Calculated properties

Formula & Case & Method & Remark & Segregation energy at the most stable site, relative to a substitutional site in bulk IrAl (negative = favorable segregation) [eV] \\
\hline
Mo substituting for Ir at the Σ5 (310)[001] symmetric tilt grain boundary in IrAl with the CsCl structure & solute coverage of one atom per 0.85 nm² & r2SCAN meta-GGA & not checked against measurements & -0.03 \\